Simulation summary

Ca3MgNb2N6 in No. 1 by HSE06 → calculated energy band gap 2.8 eV
Hf5SSe9 in No. 8 by vdW-DF → calculated energy band gap 0.6 eV
(110) Bi4S3Se3 surface in No. 26, 7.8 Å film by HSEsol → calculated energy band gap 1.7 eV
(101) IrCoGe4 surface in No. 123, 13.3 Å film by HSE06 → calculated energy band gap 0.0 eV